PtIrGe₂ in Pmc2₁
functional: DFT-r2SCAN
elastic constant C11: 265 GPa
elastic constant C12: 124 GPa
elastic constant C13: 127 GPa
elastic constant C22: 250 GPa
elastic constant C23: 126 GPa
elastic constant C33: 353 GPa